When the reaction O-H* + MoO2Cl2 → O-MoO2Cl* + HCl at a full inhibitor layer of ethanol (bound by EtOH + OH* → C2H5O* + H2O; 5.4 per nm²) on amorphous Al2O3 film surface with an areal OH density of 7.2/nm² (cell footprint 1.11 nm², gas pressure set to 10 Pa) is calculated with transition-state theory on ωB97M-V//r2SCAN+rVV10 (remark: not checked against measurements; one patch of a glass that a learned potential made; the slab has a lower form; with estimated vibrations), the log10 of the net rate per site in s⁻¹ at 250 °C, ignoring competing reactions is 3.1, the log10 of the net rate per site in s⁻¹ at 400 °C, ignoring competing reactions is 2.1 and the log10 of the net rate per site in s⁻¹ at 550 °C, ignoring competing reactions is 1.6.
When the reaction NH2* + aniline → NHPh* + NH3 on aminated m-HfO2(001) with 3.8 bridging NH2/nm² and 3.8 bridging OH/nm² (cell footprint 1.06 nm², gas pressure set to 10 Pa) is calculated with transition-state theory on rev-vdW-DF2//r2SCAN+rVV10 (remark: this method missed its lab check on sticking probabilities; the slab has a lower form), the log10 of the net rate per site in s⁻¹ at 150 °C, ignoring competing reactions is -0.8, the log10 of the net rate per site in s⁻¹ at 250 °C, ignoring competing reactions is -0.8, the log10 of the net rate per site in s⁻¹ at 350 °C, ignoring competing reactions is -0.7 and the log10 of the net rate per site in s⁻¹ at 450 °C, ignoring competing reactions is -0.7.
When the reaction C4H9S* → C4H8 + S* + H* at a full inhibitor layer of butanethiol (bound by BuSH + OH* → C4H9S* + H2O; 5.2 per nm²) on amorphous InGaZnO4 film surface with an areal OH density of 6.9/nm² (slab cell with a surface area of 1.16 nm²) is calculated with transition-state theory on optB88-vdW//r2SCAN+rVV10 (remark: r2SCAN+rVV10 missed its lab check on layers' densities and losses; one patch of a glass that a learned potential made; other bonds change too; the loss may only thin the layer; the slab has a lower form; with estimated vibrations), the log10 of the net rate per site in s⁻¹ at 150 °C, ignoring competing reactions is -7.9, the log10 of the net rate per site in s⁻¹ at 250 °C, ignoring competing reactions is -3.9, the log10 of the net rate per site in s⁻¹ at 350 °C, ignoring competing reactions is -1.2 and the log10 of the net rate per site in s⁻¹ at 450 °C, ignoring competing reactions is 0.8.
When the reaction Mo(PhEt)2 → Mo(PhEt)* + PhEt* (Mo(PhEt)2 = bis(ethylbenzene)molybdenum) at a full inhibitor layer of acetylacetone (enol) (bound by Hacac → C5H7O2* + ½ H2; 3.4 per nm²) on TiN(100) (clean surface) (cell footprint 1.78 nm², gas pressure set to 10 Pa) is calculated with transition-state theory on rev-vdW-DF2//r2SCAN+rVV10 (remark: not checked against measurements; a surface atom is drawn up, over an unknown barrier; from a constrained structure, not a true saddle; the final products' energy is unknown; with estimated vibrations), the log10 of the net rate per site in s⁻¹ at 150 °C, ignoring competing reactions is -92.0, the log10 of the net rate per site in s⁻¹ at 250 °C, ignoring competing reactions is -74.8 and the log10 of the net rate per site in s⁻¹ at 350 °C, ignoring competing reactions is -63.0.
We ran transition-state theory on ωB97M-V//r2SCAN+rVV10 on the reaction FC6H4NH2 → C6H5FN* + H* (by N-H scission, opening one of the surface's Si-O bonds) on amorphous SiO2 film surface with an areal OH density of 4.1/nm² (cell footprint 1.45 nm², gas pressure set to 10 Pa) (remark: r2SCAN+rVV10 missed its lab check on sticking probabilities; one patch of a glass that a learned potential made; the product can fall back, so it assumes a further step that takes 1 s; the slab has a lower form; with estimated vibrations) and found that its log10 of the net rate per site in s⁻¹ at 150 °C, ignoring competing reactions is -9.3, its log10 of the net rate per site in s⁻¹ at 250 °C, ignoring competing reactions is -9.4, its log10 of the net rate per site in s⁻¹ at 350 °C, ignoring competing reactions is -10.3 and its log10 of the net rate per site in s⁻¹ at 450 °C, ignoring competing reactions is -10.8.
We ran transition-state theory on rev-vdW-DF2//r2SCAN+rVV10 on the reaction [C4H11O3P]* + Mo(PhEt)2 → [C4H11O3P]Mo(PhEt)* + PhEt (Mo(PhEt)2 = bis(ethylbenzene)molybdenum) at a full inhibitor layer of butylphosphonic acid (bound by BuPO3H2 → PC4H10O3* + ½ H2; 5.4 per nm²) on bare (110) face of tungsten (cell footprint 1.48 nm², gas pressure set to 10 Pa) (remark: not checked against measurements; from a constrained structure, not a true saddle; the final products' energy is unknown; with estimated vibrations) and found that its log10 of the net rate per site in s⁻¹ at 150 °C, ignoring competing reactions is -78.2, its log10 of the net rate per site in s⁻¹ at 250 °C, ignoring competing reactions is -63.9 and its log10 of the net rate per site in s⁻¹ at 350 °C, ignoring competing reactions is -54.1.
We ran transition-state theory on optB88-vdW//r2SCAN+rVV10 on the reaction SiMe3(NMe2) → SiMe3* + NMe2* (SiMe3(NMe2) = (dimethylamino)trimethylsilane) on bare Cu(100) (1.01 nm² cell, gas at 10 Pa) (remark: r2SCAN+rVV10 missed its lab check on sticking probabilities; a lower path may exist; the product can fall back, so it assumes a further step that takes 1 s; with estimated vibrations) and found that its log10 of the net rate per site in s⁻¹ at 150 °C, ignoring competing reactions is -11.9, its log10 of the net rate per site in s⁻¹ at 250 °C, ignoring competing reactions is -10.5, its log10 of the net rate per site in s⁻¹ at 350 °C, ignoring competing reactions is -11.1 and its log10 of the net rate per site in s⁻¹ at 450 °C, ignoring competing reactions is -11.6.
We ran transition-state theory on optB88-vdW//r2SCAN+rVV10 on the reaction MoOCl4 → MoOCl3* + Cl* on hydroxylated monoclinic ZrO2(-111), with 4.5 bridging OH per nm² (1.33 nm² cell, gas at 10 Pa) (remark: r2SCAN+rVV10 missed its lab check on sticking probabilities; includes a rearrangement of the surface; other bonds change too; the product can fall back, so it assumes a further step that takes 1 s; with estimated vibrations) and found that its log10 of the net rate per site in s⁻¹ at 150 °C, ignoring competing reactions is 2.4, its log10 of the net rate per site in s⁻¹ at 250 °C, ignoring competing reactions is 1.9, its log10 of the net rate per site in s⁻¹ at 350 °C, ignoring competing reactions is 1.6 and its log10 of the net rate per site in s⁻¹ at 450 °C, ignoring competing reactions is 1.2.
When the reaction HfCp(OMe)3 → C8H13HfO3* + H* (by C-H scission; HfCp(OMe)3 = (cyclopentadienyl)trimethoxohafnium) at a full inhibitor layer of (dimethylamino)trimethylsilane (bound by SiMe3(NMe2) → SiC5H14N* + ½ H2; 1.9 per nm²), less one molecule per cell, on bare (0001) face of ruthenium (cell footprint 1.57 nm², gas pressure set to 10 Pa) is calculated with transition-state theory on optB88-vdW//r2SCAN+rVV10 (remark: not checked against measurements; an unconfirmed saddle; assumes that the H is carried off; with estimated vibrations), the log10 of the net rate per site in s⁻¹ at 150 °C, ignoring competing reactions is 4.1, the log10 of the net rate per site in s⁻¹ at 250 °C, ignoring competing reactions is 4.1 and the log10 of the net rate per site in s⁻¹ at 350 °C, ignoring competing reactions is 4.1.
When the reaction Ru(tmm)(CO)3 → Ru(tmm)(CO)2* + CO (Ru(tmm)(CO)3 = tricarbonyl(trimethylenemethane)ruthenium) on wz-CoO(0001) with 5.7 bridging OH nm⁻², as a model of the native oxide on cobalt (cell footprint 1.40 nm², gas pressure set to 10 Pa) is calculated with transition-state theory on rev-vdW-DF2//r2SCAN+rVV10 (remark: this method missed its lab check on sticking probabilities; a lower path may exist; this method nearly closes the oxide's gap), the log10 of the net rate per site in s⁻¹ at 150 °C, ignoring competing reactions is -12.0, the log10 of the net rate per site in s⁻¹ at 250 °C, ignoring competing reactions is -9.8, the log10 of the net rate per site in s⁻¹ at 350 °C, ignoring competing reactions is -8.3 and the log10 of the net rate per site in s⁻¹ at 450 °C, ignoring competing reactions is -7.2.
We ran transition-state theory on HSE06-D3(BJ)//r2SCAN+rVV10 on the reaction SiMe2(NMe2)2 → SiMe2(NMe2)* + NMe2* (SiMe2(NMe2)2 = bis(dimethylamino)dimethylsilane) on amorphous MoO3 with 4.1 OH per nm² (a model of molybdenum's native oxide) (1.46 nm² cell, gas at 10 Pa) (remark: r2SCAN+rVV10 missed its lab check on sticking probabilities; a structure isn't fully relaxed; an electron probably moves on adsorption; one patch of a glass that a learned potential made; the adsorbed molecule is an ion; the product can fall back, so it assumes a further step that takes 1 s; with estimated vibrations) and found that its log10 of the net rate per site in s⁻¹ at 150 °C, ignoring competing reactions is -7.7, its log10 of the net rate per site in s⁻¹ at 250 °C, ignoring competing reactions is -6.6, its log10 of the net rate per site in s⁻¹ at 350 °C, ignoring competing reactions is -5.8 and its log10 of the net rate per site in s⁻¹ at 450 °C, ignoring competing reactions is -5.4.
We ran transition-state theory on ωB97M-V//r2SCAN+rVV10 on the reaction Si-H* + PH2(tBu) → Si-PH2* + isobutane (PH2(tBu) = (tert-butyl)phosphine) on (110) face of silicon in which every outermost atom carries one hydrogen atom (cell footprint 1.25 nm², gas pressure set to 10 Pa) (remark: r2SCAN+rVV10 missed its lab check on sticking probabilities; from a constrained structure, not a true saddle; with estimated vibrations) and found that its log10 of the net rate per site in s⁻¹ at 150 °C, ignoring competing reactions is -45.7, its log10 of the net rate per site in s⁻¹ at 250 °C, ignoring competing reactions is -37.0, its log10 of the net rate per site in s⁻¹ at 350 °C, ignoring competing reactions is -31.0 and its log10 of the net rate per site in s⁻¹ at 450 °C, ignoring competing reactions is -26.7.
When the reaction MoO2Cl2 → MoO2Cl2* (between the inhibitors) at a full inhibitor layer of ethanethiol (bound by EtSH → C2H5S* + ½ H2; 5.9 per nm²) on bare (110) face of molybdenum (cell footprint 1.54 nm², gas pressure set to 10 Pa) is calculated with transition-state theory on optB88-vdW//r2SCAN+rVV10 (remark: not checked against measurements; from a constrained structure, not a true saddle; the adsorbed precursor is ionized, so this holds only at about one per cell; the inhibitors move aside, over an unknown barrier; the top may be a constrained point on the way into the layer; with estimated vibrations), the log10 of the net rate per site in s⁻¹ at 250 °C, ignoring competing reactions is 0.3, the log10 of the net rate per site in s⁻¹ at 400 °C, ignoring competing reactions is 0.2 and the log10 of the net rate per site in s⁻¹ at 550 °C, ignoring competing reactions is 0.1.
When the reaction N-H* + Hf(MeCp)2Me(OMe) → N-Hf(MeCp)2Me* + MeOH (Hf(MeCp)2Me(OMe) = methoxo(methyl)bis(methylcyclopentadienyl)hafnium) at a full inhibitor layer of acetylacetone (enol) (bound by Hacac + NH2* → C5H7O2* + NH3; 3.4 per nm²), less one molecule per cell, on amorphous Si3N4 with surface densities of 4.3 NH2 and 4.3 NH per nm² (cell footprint 1.16 nm², gas pressure set to 10 Pa) is calculated with transition-state theory on optB88-vdW//r2SCAN+rVV10 (remark: not checked against measurements; a higher saddle may lie on the way; a spectator ligand has slipped on or left its metal; its edge-sharing tetrahedra may be unusually reactive; one patch of a glass that a learned potential made; the slab has a lower form; with estimated vibrations), the log10 of the net rate per site in s⁻¹ at 150 °C, ignoring competing reactions is -31.3, the log10 of the net rate per site in s⁻¹ at 250 °C, ignoring competing reactions is -26.3 and the log10 of the net rate per site in s⁻¹ at 350 °C, ignoring competing reactions is -22.8.
We ran transition-state theory on HSE06-D3(BJ)//r2SCAN+rVV10 on the reaction O-H* + HfCp2Me2 → O-Hf(C5H5)2Me* + CH4 (HfCp2Me2 = bis(cyclopentadienyl)dimethylhafnium) on Cu native-oxide surrogate, Cu2O(100) with 5.6 bridging OH per square nanometer (cell footprint 1.43 nm², gas pressure set to 10 Pa) (remark: r2SCAN+rVV10 missed its lab check on sticking probabilities) and found that its log10 of the net rate per site in s⁻¹ at 150 °C, ignoring competing reactions is 4.0, its log10 of the net rate per site in s⁻¹ at 250 °C, ignoring competing reactions is 3.3, its log10 of the net rate per site in s⁻¹ at 350 °C, ignoring competing reactions is 2.4 and its log10 of the net rate per site in s⁻¹ at 450 °C, ignoring competing reactions is 1.8.